First-principles data

r2SCAN+rVV10 predicts that the reaction SiCl2* → SiCl* + Cl* (decomposition of an adsorbed fragment; the group's Cl moves to a surface Ge atom that is bonded to its site) bridging neighbouring atoms of two dimers in one row (Ge and Ge) on otherwise adsorbate-free Si(001)-(2×1) capped by one monolayer of Ge (2.36 nm² cell) (remark: the reference surface relaxed to a lower form) has a length of the new Cl-Ge bond in the product of 2.19 Å.